Computed values

- β-cristobalite silicon dioxide (space group I-42d, #122): rSCAN (remark: doubtful: it includes the strain energy of another functional's geometry) E_f -3.07 eV/atom; vs expt.: SiO2 (tridymite): formation enthalpy = -217.1 kcal/mol